Simulation summary

## CoPt2Cu4 (space group Immm, #71), (100) surface plane, 6.7 Å film
r2SCAN results
mean NN distance: 2.510 Å
geometric slab thickness excluding atomic radii: 5.218 Å
minimum nearest-neighbour distance: 2.444 Å

## Y3Ir2In4 (space group P-6)
HISS results
bulk modulus K: 97 GPa

## Sc4CSeS2 (space group I4/mmm, #139)
PET-OMat-S (machine-learned potential) results
c44: 49.72 GPa
largest normal-mode wavenumber at the simulation cell's Brillouin-zone center: 535.0 cm^-1
ν_H: 0.234
polycrystalline P-wave velocity: 6.809 km s⁻¹
isotropic aggregate V_S: 4.015 km s⁻¹
Debye temperature from elastic constants: 511.0 K

## KGaSb4 (space group Pnma, #62)
HSE06 results
calculated widest band gap in the vicinity of the Fermi level: 0.749 eV
calculated gap between the highest occupied and lowest unoccupied levels: 0.749 eV

## Sc3In2GaN6 (space group P-3m1, #164), neutral missing nitrogen atom (V(N)) (next to 6 Sc), 36-atom cell
r2SCAN results
average outward breathing displacement of the defect's nearest neighbours: 0.092 Å
largest displacement of a host atom: 0.094 Å

## KZnP (space group P63/mmc, #194), (11-20) surface plane, 10.1 Å film
GAM results
remark: doubtful: it includes the strain energy of another functional's geometry
surface energy σ: 0.43 J m⁻²

## Zr2Co3Si5 (space group C2/c, #15)
HSE06 results
density of electronic states g(E) within roughly 0.4 eV on either side of the Fermi level: 0.210 states/eV per atom
electron spin polarization in an energy window around E_F: 2.36 %
max. atomic spin moment m_s: 0.718 Bohr magnetons

## AgCu2Al (space group P4mm, #99), (110) surface plane, 10.9 Å film
LDA results
workfunction: 4.92 eV

## SrCaPtAu, thin (110)-oriented layer, about 8 Å thick, with Ag for the outermost Au
LDA results
remark: doubtful: the k-mesh, or the interpolation on it, may be too coarse
workfunction: 2.67 eV

## Ta5Sn (space group Cmmm), (010) surface, 20.5 Å film
MS-B86bl results
density of electronic states g(E) within roughly 0.2 eV on either side of the Fermi level: 0.869 states/eV per atom

## HfZrSnSe6, bismuth atom occupying a zirconium lattice site (Bi(Zr)) in a sheet, 1 in 4
r2SCAN results
unit-cell edge length a: 6.649 Å
thickness d from the bottommost to the topmost atom: 3.192 Å
average distance from the dopant site to its 6 nearest neighbors: 2.859 Å
per-atom area change ΔA/A_0: 1.057 %

## BaZn2InSn, thin (100)-oriented layer, about 9 Å thick (on the ordered crystal's own axes), with Tl for the outermost In
HSE06 results
remark: doubtful
density of electronic states g(E) within roughly 0.2 eV on either side of the Fermi level: 0.341 states/eV per atom